Calculated properties

- amorphous InGaZnO4, In atom (bonded to 5 O; 2.63 Å from the defect) at an O vacancy (charge +2; the missing O was bonded to 1 In, 1 Ga and 2 Zn; nearest metals Zn at 1.9 Å, Ga at 2.4 Å, Zn at 2.5 Å, In at 2.6 Å and Ga at 3.4 Å): DFT (r2SCAN) (remark: such values missed their lab check, which had only other elements; a learned potential made the glass; includes a lasting rearrangement of the glass) ¹¹⁵In nuclear quadrupole coupling constant (C_Q) -380 MHz, electric field gradient asymmetry parameter 0.27